DFT results

| Compound | Case | Method | Remark | Result |
|---|---|---|---|---|
| a-Ga-Zn-O (cation ratio Ga:Zn = 1:5) | Zn atom (bonded to 4 O; 3.49 Å from the defect) at an O vacancy holding one H (charge -1; as H on metal; the missing O was bonded to 4 Zn; nearest metals Zn at 1.6 Å, Zn at 1.8 Å, Zn at 1.8 Å, Zn at 2.5 Å and Zn at 3.4 Å) | HSE06 on r2SCAN geometries | such values missed their lab check; a learned potential made the glass; metals trap two of the electrons, and in HSE06 such forms are almost never as stable as charge +1 | ⁶⁷Zn quadrupolar coupling constant C_Q -16.0 MHz |
| a-In–Ga–Zn–O with cation ratio In:Ga:Zn = 2:1:3 | Zn atom (bonded to 4 O; to 5 O without the defect; 3.76 Å from the defect) at an O vacancy holding one H (charge -1; as H on metal; the missing O was bonded to 2 In and 2 Zn; nearest metals Zn at 1.7 Å, In at 1.8 Å, Zn at 2.0 Å, In at 2.4 Å and In at 3.5 Å) | HSE06 on r2SCAN geometries | such values missed their lab check; a learned potential made the glass; it may ionize in a larger cell; metals trap two of the electrons, and in HSE06 such forms are almost never as stable as charge +1 | ⁶⁷Zn quadrupolar coupling constant C_Q 15.0 MHz |
| a-In-Zn-O (cation ratio In:Zn = 1:5) | Zn atom (bonded to 4 O at 1.90 to 2.10 Å), defect-free, quenched sample 3 | r2SCAN with semicore states | such values missed their lab check; a learned potential made the glass | ⁶⁷Zn quadrupolar coupling constant C_Q 20.2 MHz |
| amorphous In-Ga-Zn oxide (In:Ga:Zn = 1:1:4) | Zn atom (neighbours O at 1.95, 2.00, 2.00 and 2.13 Å; H at 1.86 Å; nearest metal Zn at 2.95 Å; 1.86 Å from the defect) at interstitial H (charge -1; as H on metal; nearest metals Zn at 1.9 Å, In at 1.9 Å, Zn at 2.2 Å, Zn at 2.5 Å and Zn at 3.2 Å) | DFT (r2SCAN) | such values missed their lab check; a learned potential made the glass; usually not the lowest form at this charge; includes a lasting rearrangement of the glass | ⁶⁷Zn quadrupolar coupling constant C_Q -9.9 MHz; electric field gradient asymmetry parameter 0.66 |
| amorphous In-Zn oxide (In:Zn = 2:1) | Zn atom (bonded to 4 O; 2.67 Å from the defect) at an O vacancy holding one H (charge +1; as H on metal; the missing O was bonded to 3 In and 1 Zn; nearest metals In at 2.1 Å, In at 2.2 Å, In at 2.5 Å, Zn at 2.7 Å and In at 3.6 Å) | DFT (r2SCAN) | such values missed their lab check; a learned potential made the glass; includes a lasting rearrangement of the glass | ⁶⁷Zn quadrupolar coupling constant C_Q 34.8 MHz; electric field gradient asymmetry parameter 0.68 |
| amorphous Ga-Zn oxide (Ga:Zn = 1:1) | Zn atom (bonded to 4 O; 3.73 Å from the defect) at interstitial H (charge -1; as H on metal; nearest metals Zn at 1.6 Å, Ga at 2.1 Å, Ga at 2.4 Å, Zn at 3.0 Å and Zn at 3.1 Å) | HSE06 on r2SCAN geometries | such values missed their lab check; a learned potential made the glass; usually not the lowest form at this charge; the sign means little, as η is near 1 | ⁶⁷Zn quadrupolar coupling constant C_Q -31.6 MHz |
| low-density amorphous InGaZnO4 (4.75 g/cm³) | Zn atom (neighbours O at 1.93, 2.01 and 2.08 Å; H at 1.58 Å; nearest metal Zn at 3.07 Å; 1.58 Å from the defect) at two interstitial H from a split H2 (charge 0; as one H on metal and a hydroxyl; the metals nearest to either H are Zn at 1.6 Å, Ga at 2.5 Å, Zn at 2.5 Å, Ga at 3.2 Å and In at 3.7 Å) | HSE06 on r2SCAN geometries | such values missed their lab check; a learned potential made the glass; the sign means little, as η is near 1 | ⁶⁷Zn quadrupolar coupling constant C_Q 25.3 MHz; electric field gradient asymmetry parameter 0.94 |
| a-In–Ga–Zn–O with cation ratio In:Ga:Zn = 1:3:6 | Zn atom (bonded to 4 O; 2.67 Å from the defect) at an O vacancy (charge +2; the missing O was bonded to 1 Ga and 3 Zn; nearest metals Ga at 2.0 Å, Zn at 2.1 Å, Zn at 2.7 Å, Zn at 2.8 Å and Ga at 3.4 Å) | LAK on r2SCAN geometries | such values missed their lab check; a learned potential made the glass | ⁶⁷Zn quadrupolar coupling constant C_Q 33.1 MHz |
| a-Ga-Zn-O (cation ratio Ga:Zn = 5:1) | Zn atom (bonded to 4 O at 1.92 to 1.99 Å), defect-free, quenched sample 6 | LAK on r2SCAN geometries | such values missed their lab check; a learned potential made the glass | ⁶⁷Zn quadrupolar coupling constant C_Q -15.2 MHz |
| amorphous In-Ga-Zn oxide (In:Ga:Zn = 5:1:6) | Zn atom (bonded to 4 O; 3.32 Å from the defect) at an O vacancy holding one H (charge -1; as H on metal; the missing O was bonded to 2 In and 2 Zn; nearest metals Zn at 2.0 Å, In at 2.0 Å, Zn at 2.2 Å, In at 2.4 Å and Zn at 3.1 Å) | LAK on r2SCAN geometries | such values missed their lab check; a learned potential made the glass; it may ionize in a larger cell; metals trap two of the electrons, and in HSE06 such forms are almost never as stable as charge +1 | ⁶⁷Zn quadrupolar coupling constant C_Q -11.0 MHz |
| a-In-Zn-O (cation ratio In:Zn = 1:3) | Zn atom (bonded to 4 O; 3.56 Å from the defect) at an O vacancy holding one H (charge +1; as H on metal; the missing O was bonded to 2 In and 2 Zn; nearest metals Zn at 1.9 Å, Zn at 2.2 Å, In at 2.4 Å, In at 2.4 Å and Zn at 3.1 Å) | HSE06 on r2SCAN geometries | such values missed their lab check; a learned potential made the glass | ⁶⁷Zn quadrupolar coupling constant C_Q -18.4 MHz |
| a-Ga-Zn-O (cation ratio Ga:Zn = 2:1) | Zn atom (bonded to 4 O; 3.78 Å from the defect) at interstitial H (charge -1; as H on metal; nearest metals Ga at 1.6 Å, Ga at 3.3 Å, Ga at 3.4 Å, Ga at 3.5 Å and Ga at 3.5 Å) | LAK on r2SCAN geometries | such values missed their lab check; a learned potential made the glass; usually not the lowest form at this charge | ⁶⁷Zn quadrupolar coupling constant C_Q 31.8 MHz |
| a-In–Ga–Zn–O with cation ratio In:Ga:Zn = 2:1:2 | Zn atom (neighbours O at 1.94, 1.98, 2.04 and 2.18 Å; nearest metal In at 3.04 Å; 2.11 Å from the defect) at an O vacancy (charge +2; the missing O was bonded to 2 In, 1 Ga and 1 Zn; nearest metals Ga at 1.6 Å, Zn at 2.1 Å, In at 2.6 Å, In at 2.8 Å and Zn at 3.4 Å) | LAK on r2SCAN geometries | such values missed their lab check; a learned potential made the glass; the sign means little, as η is near 1 | ⁶⁷Zn quadrupolar coupling constant C_Q -18.2 MHz; electric field gradient asymmetry parameter 0.98 |
| a-In–Ga–Zn–O with cation ratio In:Ga:Zn = 4:1:1 | Zn atom (bonded to 4 O; 3.78 Å from the defect) at an O vacancy holding two H (charge +2; as one H on metal and a hydroxyl; the missing O was bonded to 3 In; nearest metals In at 2.1 Å, In at 2.1 Å, In at 2.2 Å, In at 3.0 Å and In at 3.5 Å) | LAK on r2SCAN geometries | such values missed their lab check; a learned potential made the glass; the structure isn't a minimum in HSE06 | ⁶⁷Zn quadrupolar coupling constant C_Q 22.5 MHz |
| a-Ga-Zn-O (cation ratio Ga:Zn = 1:2) | Zn atom (bonded to 4 O at 1.89 to 2.03 Å), defect-free, quenched sample 4 | r2SCAN with semicore states | such values missed their lab check; a learned potential made the glass | ⁶⁷Zn quadrupolar coupling constant C_Q -22.2 MHz |
| a-In–Ga–Zn–O with cation ratio In:Ga:Zn = 1:1:2 | Zn atom (bonded to 4 O; 3.48 Å from the defect) at an O vacancy holding one H (charge -1; as H on metal; the missing O was bonded to 2 In and 2 Zn; nearest metals Zn at 1.9 Å, In at 2.1 Å, Zn at 2.7 Å, In at 3.0 Å and Ga at 3.2 Å) | DFT (r2SCAN) | such values missed their lab check; a learned potential made the glass; metals trap two of the electrons, and in HSE06 such forms are almost never as stable as charge +1 | ⁶⁷Zn quadrupolar coupling constant C_Q -23.9 MHz; electric field gradient asymmetry parameter 0.66 |
| a-In-Zn-O (cation ratio In:Zn = 1:2) | Zn atom (neighbours O at 1.88, 1.98 and 2.01 Å; H at 1.68 Å; nearest metal Zn at 2.88 Å; 1.68 Å from the defect) at an O vacancy with two H 4.1 and 4.2 Å away (charge 0; as two H on metals; the missing O was bonded to 4 In; the metals nearest to the vacant site are In at 2.3 Å, In at 2.6 Å, In at 2.6 Å, In at 2.8 Å and Zn at 3.0 Å) | LAK on r2SCAN geometries | such values missed their lab check; a learned potential made the glass | ⁶⁷Zn quadrupolar coupling constant C_Q 14.5 MHz; electric field gradient asymmetry parameter 0.65 |
| amorphous In-Ga-Zn oxide (In:Ga:Zn = 5:1:3) | Zn atom (bonded to 4 O; 3.01 Å from the defect) at interstitial H (charge -1; as a hydroxyl; nearest metals Zn at 2.3 Å, In at 2.6 Å, Ga at 2.8 Å, In at 2.9 Å and Zn at 3.0 Å) | HSE06 on r2SCAN geometries | such values missed their lab check; a learned potential made the glass; it may ionize in a larger cell; metals trap two of the electrons, and in HSE06 such forms are almost never as stable as charge +1 | ⁶⁷Zn quadrupolar coupling constant C_Q -21.1 MHz |
| amorphous In-Ga-Zn oxide (In:Ga:Zn = 10:1:1) | Zn atom (bonded to 4 O; 2.15 Å from the defect) at an O vacancy holding two H (charge 0; as two H on metals; the missing O was bonded to 2 Ga and 1 Zn; nearest metals Ga at 1.6 Å, Ga at 2.1 Å, Zn at 2.1 Å, Ga at 3.2 Å and In at 3.5 Å) | HSE06 on r2SCAN geometries | such values missed their lab check; a learned potential made the glass; includes a lasting rearrangement of the glass | ⁶⁷Zn quadrupolar coupling constant C_Q 23.6 MHz |
| a-In–Ga–Zn–O with cation ratio In:Ga:Zn = 1:4:1 | Zn atom (neighbours O at 1.92, 1.96 and 2.05 Å; H at 1.83 Å; nearest metal Ga at 2.61 Å; 1.83 Å from the defect) at an O vacancy holding one H (charge -1; as H on metal; the missing O was bonded to 1 In, 1 Ga and 2 Zn; nearest metals Zn at 1.9 Å, Zn at 2.0 Å, Ga at 2.2 Å, In at 2.2 Å and Ga at 3.4 Å) | HSE06 on r2SCAN geometries | such values missed their lab check; a learned potential made the glass; metals trap two of the electrons, and in HSE06 such forms are almost never as stable as charge +1; includes a lasting rearrangement of the glass | ⁶⁷Zn quadrupolar coupling constant C_Q -14.4 MHz; electric field gradient asymmetry parameter 0.82 |
| a-In–Ga–Zn–O with cation ratio In:Ga:Zn = 3:1:1 | Zn atom (bonded to 4 O at 1.84 to 2.17 Å), defect-free, quenched sample 5 | r2SCAN with semicore states | such values missed their lab check; a learned potential made the glass | ⁶⁷Zn quadrupolar coupling constant C_Q -34.0 MHz |
| a-In-Zn-O (cation ratio In:Zn = 1:1) | Zn atom (bonded to 4 O; 2.70 Å from the defect) at an O vacancy with one H 2.2 Å away (charge -1; as H on metal; the missing O was bonded to 2 In and 1 Zn; the metals nearest to the vacant site are Zn at 1.7 Å, In at 1.7 Å, In at 1.9 Å, Zn at 3.1 Å and Zn at 3.5 Å) | HSE06 on r2SCAN geometries | such values missed their lab check; a learned potential made the glass; it may ionize in a larger cell; metals trap two of the electrons, and in HSE06 such forms are almost never as stable as charge +1 | ⁶⁷Zn quadrupolar coupling constant C_Q -17.5 MHz |
| a-In–Ga–Zn–O with cation ratio In:Ga:Zn = 2:3:1 | Zn atom (bonded to 4 O; 3.44 Å from the defect) at an O vacancy holding two H (charge 0; as two H on metals; the missing O was bonded to 2 In and 1 Ga; nearest metals Ga at 1.8 Å, In at 2.1 Å, In at 2.5 Å, Ga at 3.0 Å and Zn at 3.0 Å) | LAK on r2SCAN geometries | such values missed their lab check; a learned potential made the glass | ⁶⁷Zn quadrupolar coupling constant C_Q 6.6 MHz |